DFT results

rhombohedral Zr₂NP (R3̄m, no. 166) / rev-vdW-DF2 / volume 15.1 Å³/atom
rhombohedral AlGa₃P₄ (R3m, no. 160), ε_biax = +1.2% in the (0001) plane / PBE / volume 21.2 Å³/atom